Calculated properties

Calculations on the gas-phase dissociation AcOMe⁻ (in loosely held pieces) → CH3OCO⁻ + CH3 (parent molecule: methyl acetate) with ωB97M-V//ωB97X-D3(BJ) (remark: not checked against measurements; the ion is at best metastable) yield a ΔE of dissociation at 0 K of 2.33 eV.

Calculations on the gas-phase dissociation Co(CO)(NO)(PF3)⁻ → Co(CO)(PF3)⁻ + NO with ωB97M-V//ωB97X-D3(BJ) (remark: not checked against measurements; spin-contaminated; a ground state's spin is unsure) yield a ΔE of dissociation at 0 K of 2.61 eV.